compound & space group & case & theory & theoretical E_gap [eV] & experiment \\
\hline
SrCu2SiS4 & I-42m, #121 & +3.6% biaxial (001) strain at constant perpendicular cell length & PBEsol+D3(BJ)+U & 1.28 & unstrained SrCu2SiS4 (trigonal): band gap = 3.04 eV \\
NaYIn2I6 & R3 & - & GGA-PBEsol & 2.38 & - \\
ordered Zr1.5Ti0.5Pd & Amm2, #38 & - & r²SCAN & 0.00 & - \\
LaScCu2O2Te2 & P4mm, #99 & - & HSE & 1.08 & - \\
TaNb2Ru & F-43m, #216 & - & rMS-RPBEl & 0.00 & - \\
MoAgNi2 & I-4m2, #119 & with the lattice vectors of MoRuNi2 & AM05 & 0.00 & - \\
Ge2SeS2 & Cc, #9 & - & revPBE0 & 2.89 & - \\
YTlSe2 & P63/mmc, #194 & under biaxial strain of +2% in the (0001) plane & HSE & 1.80 & - \\
Sc2GaP & Cmcm, #63 & - & HSE & 0.00 & - \\
LuBO3 & Pmmn, #59 & - & MS-PBEl & 4.39 & - \\
GaAsO4 & I-4, #82 & - & HSE & 5.66 & - \\
Sr3Sc4O9 & R-3, #148 & - & evGW@r2SCAN & 6.30 & - \\
ZnIn3PTe4 & P1 & - & HSEsol & 1.46 & - \\
Ba5Sb2OTe & P4/mmm, #123 & - & DD-RSH-CAM+SOC & 1.05 & - \\
GaAlBAs3 & P3m1 & - & HSE & 1.04 & - \\
PbHgSe2 & R3m, #160 & - & LDA & 0.77 & - \\
InGaP2 & P3m1 & -1.5% uniaxial strain along [1-100] & DSH & 1.52 & unstrained In0.5Ga0.5P (alloy): band gap = 1.99 eV (13 K, direct) \\
RbGaPH & P3m1 & - & HSE & 2.58 & - \\
TiPdGe & P-62m, #189 & under biaxial strain of +3.6% in the (0001) plane & rSCAN & 0.00 & - \\
Al2Te3 & Cc & at 1.5 GPa & TPSSh & 2.05 & Al2Te3 (hexagonal, P63mc) at ambient pressure: band gap = 2.3 eV \\
Sn2PbGeSe2Te2 & Pm, #6 & under biaxial strain of +1.6% in the (001) plane & LDA & 0.29 & - \\
NiSe6I2 & P-1, #2 & - & HSE & 1.57 & - \\
AgGaSTe & I212121, #24 & - & LC-ωPBE & 6.08 & - \\
LaYO3 & P3m1, #156 & under biaxial strain of -0.75% in the (0001) plane & BLYP & 4.17 & - \\